Calculated properties

Calculations on a neutral Zn vacancy in MgCdZnO3 (space group P63mc) (48-atom cell, from the pure elements) with HSE06 yield a formation energy of 6.6 eV. Calculations on a (010) slab of monoclinic Sr2ZnGeN (space group P2_1/m) (film thickness 7.5 Å) with PET-OMat-S (machine-learned potential) yield a surface energy of 0.8 J/m2.